Simulation summary

ScRhPdGa (I-4m2) by r2SCAN -> reflectance (450 nm) 44 %, reflectance (550 nm) 48 %, reflectance (633 nm) 55 %, reflectance (650 nm) 55 %
Ta$_6$Al$_7$ (R-3m) by r2SCAN -> reflectance (450 nm) 53 %, reflectance (550 nm) 55 %, reflectance (633 nm) 56 %, reflectance (650 nm) 56 %
Y$_6$Ge$_3$AsS$_2$ (C2/m) by r2SCAN -> reflectance (450 nm) 32 %, reflectance (550 nm) 32 %, reflectance (633 nm) 35 %, reflectance (650 nm) 36 %
La$_2$NiPd$_3$Sb$_4$ (P-4m2) by r2SCAN -> reflectance (450 nm) 45 %, reflectance (550 nm) 48 %, reflectance (633 nm) 50 %, reflectance (650 nm) 50 %
MgCu$_4$Ge (F-43m) by r2SCAN -> reflectance (450 nm) 62 %, reflectance (550 nm) 64 %, reflectance (633 nm) 73 %, reflectance (650 nm) 74 %
Mg$_2$ZnIn (I4/mmm) by r2SCAN -> reflectance (450 nm) 84 %, reflectance (550 nm) 82 %, reflectance (633 nm) 76 %, reflectance (650 nm) 75 %
TiW$_2$Ir$_9$ (P4/mmm) by r2SCAN -> reflectance (450 nm) 64 %, reflectance (550 nm) 65 %, reflectance (633 nm) 64 %, reflectance (650 nm) 63 %
CaYMgZn (F-43m) by r2SCAN -> reflectance (450 nm) 49 %, reflectance (550 nm) 48 %, reflectance (633 nm) 47 %, reflectance (650 nm) 48 %
BaZn$_2$Sn$_2$ (I4/mmm) by r2SCAN -> reflectance (450 nm) 59 %, reflectance (550 nm) 58 %, reflectance (633 nm) 54 %, reflectance (650 nm) 55 %
Sc$_2$AuSi$_3$ (Fmmm) by r2SCAN -> reflectance (450 nm) 48 %, reflectance (550 nm) 52 %, reflectance (633 nm) 52 %, reflectance (650 nm) 52 %
VZnAl2 (I-4m2) by r2SCAN -> reflectance (450 nm) 47 %, reflectance (550 nm) 48 %, reflectance (633 nm) 48 %, reflectance (650 nm) 47 %
Ti$_2$Au$_8$Zn (C2/m) by r2SCAN -> reflectance (450 nm) 54 %, reflectance (550 nm) 50 %, reflectance (633 nm) 51 %, reflectance (650 nm) 52 %
TaNiB3 (Cmcm) by r2SCAN -> reflectance (450 nm) 50 %, reflectance (550 nm) 54 %, reflectance (633 nm) 53 %, reflectance (650 nm) 53 %
Mo$_2$AlC MAX phase (P6$_3$/mmc) by r2SCAN -> reflectance (450 nm) 41 %, reflectance (550 nm) 45 %, reflectance (633 nm) 58 %, reflectance (650 nm) 58 %
LiCrAl$_6$ (P4/mmm) by r2SCAN -> reflectance (450 nm) 65 %, reflectance (550 nm) 67 %, reflectance (633 nm) 66 %, reflectance (650 nm) 66 %
LaPdAuZn (R3m) by r2SCAN -> reflectance (450 nm) 48 %, reflectance (550 nm) 53 %, reflectance (633 nm) 63 %, reflectance (650 nm) 64 %
SrIr$_3$B$_2$ (P6/mmm) by r2SCAN -> reflectance (450 nm) 44 %, reflectance (550 nm) 46 %, reflectance (633 nm) 42 %, reflectance (650 nm) 42 %
ScNbSb (Pnma) by r2SCAN -> reflectance (450 nm) 46 %, reflectance (550 nm) 48 %, reflectance (633 nm) 51 %, reflectance (650 nm) 52 %
Ca$_2$PtGa (R3m) by r²SCAN+rVV10 -> reflectance (450 nm) 40 %, reflectance (550 nm) 55 %, reflectance (633 nm) 65 %, reflectance (650 nm) 67 %
Sr$_3$Ni$_6$As$_4$P$_2$ (Immm) by r2SCAN -> reflectance (450 nm) 35 %, reflectance (550 nm) 45 %, reflectance (633 nm) 51 %, reflectance (650 nm) 52 %
Zr$_4$GeSi$_3$ (Pm) by r2SCAN -> reflectance (450 nm) 44 %, reflectance (550 nm) 47 %, reflectance (633 nm) 52 %, reflectance (650 nm) 53 %
Cu$_3$AsO$_4$ (I-42m) by r2SCAN -> reflectance (450 nm) 12 %, reflectance (550 nm) 17 %, reflectance (633 nm) 18 %, reflectance (650 nm) 18 %
CaTaNbIr2 (I-4m2) by r2SCAN -> reflectance (450 nm) 43 %, reflectance (550 nm) 41 %, reflectance (633 nm) 42 %, reflectance (650 nm) 42 %
V4ZnGeC2 (P-6m2) by r2SCAN -> reflectance (450 nm) 46 %, reflectance (550 nm) 49 %, reflectance (633 nm) 58 %, reflectance (650 nm) 57 %
Sc$_4$As$_3$P (Cmmm) by r2SCAN -> reflectance (450 nm) 40 %, reflectance (550 nm) 41 %, reflectance (633 nm) 42 %, reflectance (650 nm) 43 %
YCu$_3$O$_4$ (Pm-3n) by r²SCAN+U -> reflectance (450 nm) 20 %, reflectance (550 nm) 15 %, reflectance (633 nm) 10 %, reflectance (650 nm) 10 %
Ba$_2$Au$_3$Sn$_4$Sb (P-4m2) by r2SCAN -> reflectance (450 nm) 55 %, reflectance (550 nm) 56 %, reflectance (633 nm) 59 %, reflectance (650 nm) 59 %
TiBi (P63/mmc) by r2SCAN -> reflectance (450 nm) 45 %, reflectance (550 nm) 48 %, reflectance (633 nm) 47 %, reflectance (650 nm) 47 %
thorium digermanide (Cmcm) by r2SCAN -> reflectance (450 nm) 51 %, reflectance (550 nm) 52 %, reflectance (633 nm) 52 %, reflectance (650 nm) 52 %
La$_5$Y$_3$P$_8$ (R-3m) by r²SCAN+rVV10 -> reflectance (450 nm) 33 %, reflectance (550 nm) 32 %, reflectance (633 nm) 35 %, reflectance (650 nm) 35 %
Mg$_3$Au$_2$Zn$_3$ (Cmcm) by r2SCAN -> reflectance (450 nm) 72 %, reflectance (550 nm) 70 %, reflectance (633 nm) 72 %, reflectance (650 nm) 74 %
CaAg$_2$ZnGa (Imm2) by r2SCAN -> reflectance (450 nm) 68 %, reflectance (550 nm) 80 %, reflectance (633 nm) 75 %, reflectance (650 nm) 74 %